First-principles data

1. Ga3PSb2 (Imm2), on the lattice of Ga3AsSb2: DFT-PBE average distance from each atom to its closest neighbor 2.528 angstrom, average P-site bond length (4 nearest neighbors) 2.471 angstrom
2. GdTaO4 (P2/c), under biaxial strain of +4.5% in the (100) plane, other dimensions fixed: DFT-PBEsol average distance from each atom to its closest neighbor 2.015 angstrom, smallest first-neighbour distance of oxygen 1.894 angstrom, maximum first-shell O–neighbour separation r_max 2.036 angstrom
3. Ru8GeSi7 (R3), in the Co8GeSi7 lattice: DFT-PBE average distance from each atom to its closest neighbor 2.308 angstrom, average Ru-site bond length (13 nearest neighbors) 2.550 angstrom
4. InGa2P3 (Cm), +2.25% [100] uniaxial strain, lateral dimensions fixed: DFT-PBEsol average distance from each atom to its closest neighbor 2.397 angstrom, smallest first-neighbour distance of gallium 2.356 angstrom, maximum first-shell Ga–neighbour separation r_max 2.433 angstrom
5. half-Heusler NbFeSb, applied [001]–[110] shear of +6.75%: DFT-r2SCAN average distance from each atom to its closest neighbor 2.485 angstrom, smallest first-neighbour distance of niobium 2.463 angstrom, maximum first-shell Nb–neighbour separation r_max 2.672 angstrom
6. Ni2GeSi (Pmc21), applied [001]–[010] shear of +0.75%: DFT (LDA) average distance from each atom to its closest neighbor 2.273 angstrom, smallest first-neighbour distance of silicon 2.245 angstrom, maximum first-shell Si–neighbour separation r_max 2.739 angstrom
7. WS2 (P63/mmc), under biaxial strain of +2.4% in the (0001) plane, other dimensions fixed: PBE+D3(BJ) average distance from each atom to its closest neighbor 2.424 angstrom, smallest first-neighbour distance of tungsten 2.424 angstrom, maximum first-shell W–neighbour separation r_max 2.424 angstrom
8. TiHfCN (P4/mmm), -2.4% biaxial strain in the (100) plane, other dimensions held: DFT-r2SCAN average distance from each atom to its closest neighbor 2.144 angstrom, smallest first-neighbour distance of hafnium 2.144 angstrom, maximum first-shell Hf–neighbour separation r_max 2.217 angstrom
9. LiAuGa2 (Fm-3m), in the LiIrGa2 lattice: DFT-PBEsol average distance from each atom to its closest neighbor 2.613 angstrom, average Au-site bond length (8 nearest neighbors) 2.613 angstrom
10. MgSnO2 (Ama2), on the lattice of MgZnO2: DFT-PBE average distance from each atom to its closest neighbor 1.974 angstrom, average Sn-site bond length (4 nearest neighbors) 2.214 angstrom
11. Ga2TeSe, sheet, -0.5% biaxial strain in its plane: DFT-PBE average distance from each atom to its closest neighbor 2.537 angstrom, separation of the outermost nuclei along the surface normal 4.940 angstrom, smallest first-neighbour distance of gallium 2.474 angstrom, maximum first-shell Ga–neighbour separation r_max 2.655 angstrom
12. Sn4S5Se3, atomically thin sheet, uniaxially strained in-plane by +0.5%, normal to a shortest lattice vector: DFT (LDA) average distance from each atom to its closest neighbor 2.585 angstrom, separation of the outermost nuclei along the surface normal 3.055 angstrom, smallest first-neighbour distance of tin 2.552 angstrom, maximum first-shell Sn–neighbour separation r_max 2.668 angstrom, resulting in-plane strain in the transverse direction -0.121 %
13. AlFeCo2 (P4/mmm), in the BeFeCo2 lattice: DFT-PBEsol average distance from each atom to its closest neighbor 2.332 angstrom, average Al-site bond length (8 nearest neighbors) 2.332 angstrom
14. Cr3RuCN3 (P3m1), in the Mo3RuCN3 lattice: DFT-PBEsol average distance from each atom to its closest neighbor 1.988 angstrom, average Cr-site bond length (6 nearest neighbors) 2.072 angstrom
15. GaNbS2Se2 (P2/m), in the GaVS2Se2 lattice: PBE+D3(BJ) average distance from each atom to its closest neighbor 2.469 angstrom, average Nb-site bond length (6 nearest neighbors) 2.478 angstrom
16. ScPb2BiO6 (Fm-3m): DFT-PBE average distance from each atom to its closest neighbor 2.256 angstrom, unit-cell parameter a 8.345 angstrom
17. TiO2 (P42nm): DFT-PBE (remark: doubtful) average distance from each atom to its closest neighbor 1.925 angstrom
18. In2ScAlO6 (Cm), -3% [100] uniaxial strain, lateral dimensions fixed: DFT-PBE average distance from each atom to its closest neighbor 1.977 angstrom, smallest first-neighbour distance of aluminum 1.803 angstrom, maximum first-shell Al–neighbour separation r_max 2.220 angstrom
19. Cu2ScAlO4 (P-3m1), in the Cu2GaAlO4 lattice: DFT-PBEsol average distance from each atom to its closest neighbor 1.851 angstrom, average Sc-site bond length (6 nearest neighbors) 2.024 angstrom
20. La3Al (Pm-3m), in the La3In lattice: DFT-PBE average distance from each atom to its closest neighbor 3.590 angstrom, average Al-site bond length (12 nearest neighbors) 3.590 angstrom
21. CoNi2Cu4 (Imm2), +2.25% uniaxial strain along [010], other dimensions held: DFT-PBE average distance from each atom to its closest neighbor 2.481 angstrom, smallest first-neighbour distance of cobalt 2.466 angstrom, maximum first-shell Co–neighbour separation r_max 2.583 angstrom
22. WMo3S5Se3 (Pm), applied [010]–[001] shear of +4.5%: PBE+D3(BJ) average distance from each atom to its closest neighbor 2.429 angstrom, smallest first-neighbour distance of molybdenum 2.395 angstrom, maximum first-shell Mo–neighbour separation r_max 2.530 angstrom
23. high quartz (SiO2), under biaxial strain of +2% in the (11-20) plane, other dimensions fixed: DFT-r2SCAN average distance from each atom to its closest neighbor 1.624 angstrom, smallest first-neighbour distance of silicon 1.621 angstrom, maximum first-shell Si–neighbour separation r_max 1.626 angstrom
24. SnCdS2, atomically thin sheet, in the SnCdSe2 lattice: DFT-r2SCAN average distance from each atom to its closest neighbor 2.508 angstrom, separation of the outermost nuclei along the surface normal 3.007 angstrom, average S-site bond length (3 nearest neighbors) 2.564 angstrom
25. TiAlO3 (R3c), +3% [1-100] uniaxial strain, lateral dimensions fixed: DFT-PBEsol average distance from each atom to its closest neighbor 1.914 angstrom, smallest first-neighbour distance of titanium 2.015 angstrom, maximum first-shell Ti–neighbour separation r_max 2.104 angstrom
26. Mg3Y2As4 (P-43m), under biaxial strain of +1.5% in the (001) plane, other dimensions fixed: DFT-PBE average distance from each atom to its closest neighbor 2.772 angstrom, smallest first-neighbour distance of yttrium 2.744 angstrom, maximum first-shell Y–neighbour separation r_max 2.868 angstrom
27. K2TaNbO6 (R3m), under biaxial strain of -4.5% in the (11-20) plane, other dimensions fixed: DFT-r2SCAN average distance from each atom to its closest neighbor 2.065 angstrom, smallest first-neighbour distance of potassium 2.653 angstrom, maximum first-shell K–neighbour separation r_max 2.832 angstrom
28. TiWO5 (Pmm2), on the lattice of HfWO5: DFT-PBEsol average distance from each atom to its closest neighbor 1.828 angstrom, average Ti-site bond length (5 nearest neighbors) 2.000 angstrom
29. HfTi5N6 (C2/m), +1.6% [100] uniaxial strain, lateral dimensions fixed: DFT-PBEsol average distance from each atom to its closest neighbor 2.098 angstrom, smallest first-neighbour distance of nitrogen 2.068 angstrom, maximum first-shell N–neighbour separation r_max 2.190 angstrom
30. In3Se2S, atomically thin sheet, biaxially strained in plane by +0.5%: DFT-r2SCAN average distance from each atom to its closest neighbor 2.605 angstrom, separation of the outermost nuclei along the surface normal 5.377 angstrom, smallest first-neighbour distance of indium 2.543 angstrom, maximum first-shell In–neighbour separation r_max 2.801 angstrom
31. LaTaO2S2 (R-3m), in the ErTaO2S2 lattice: DFT-PBEsol average distance from each atom to its closest neighbor 2.267 angstrom, average La-site bond length (8 nearest neighbors) 2.720 angstrom
32. Si2CGe (Cm), +2.4% [100] uniaxial strain, lateral dimensions fixed: DFT-PBEsol average distance from each atom to its closest neighbor 2.034 angstrom, smallest first-neighbour distance of germanium 2.281 angstrom, maximum first-shell Ge–neighbour separation r_max 2.487 angstrom